{"compound": "CdZnS2", "space_group": "P3m1, No. 156", "method": "GLLB-SC", "hole mass (harmonic mean over directions) [m_e]": 0.525}
{"compound": "ZrSi3O8", "space_group": "C2/m, No. 12", "method": "DFT (PBE)", "hole mass (harmonic mean over directions) [m_e]": 1.616}
{"compound": "Sr2OSe", "space_group": "R-3m", "system": "on the lattice of Sr2OTe", "method": "DFT (PBE)", "hole mass (harmonic mean over directions) [m_e]": 0.548}
{"compound": "CuTe2I", "space_group": "P21/c, No. 14", "method": "PBE+D3(BJ)", "remark": "doubtful", "hole mass (harmonic mean over directions) [m_e]": 0.810}
{"compound": "GeSc4Te7", "space_group": "P-3m1, No. 164", "method": "vdW-DF-cx", "hole mass (harmonic mean over directions) [m_e]": 0.392}
{"compound": "GeBi2Sb2Te7", "space_group": "P3m1", "method": "LAK", "hole mass (harmonic mean over directions) [m_e]": 0.047}
{"compound": "sodium sulfide", "space_group": "P42/mnm, No. 136", "method": "LDA+SOC", "remark": "doubtful", "hole mass (harmonic mean over directions) [m_e]": 0.943}
{"compound": "K2TaNbO6", "space_group": "R3m, No. 160", "system": "under 4 GPa pressure", "method": "r2SCAN meta-GGA", "remark": "doubtful", "hole mass (harmonic mean over directions) [m_e]": 1.455}
{"compound": "SiGe3C4", "space_group": "P-43m, No. 215", "system": "uniaxial ε_[001] = +2%, ε⊥ = 0", "method": "r²SCAN+D3(BJ)", "hole mass (harmonic mean over directions) [m_e]": 0.438, "energy relative to the unstrained cell [meV/atom]": 4.993, "uniaxial stress, positive in tension [GPa]": 7.109}
{"compound": "Al2AsSb", "space_group": "P3m1, No. 156", "method": "PBE+D3(BJ)", "hole mass (harmonic mean over directions) [m_e]": 0.258}
{"compound": "Ruddlesden-Popper Sr2ZrO4", "system": "under biaxial strain of -4.5% in the (001) plane", "method": "BLYP", "remark": "doubtful", "hole mass (harmonic mean over directions) [m_e]": 1.425}
{"compound": "ScLaO3", "space_group": "C2/c, No. 15", "method": "DFT-LDA", "hole mass (harmonic mean over directions) [m_e]": 0.852}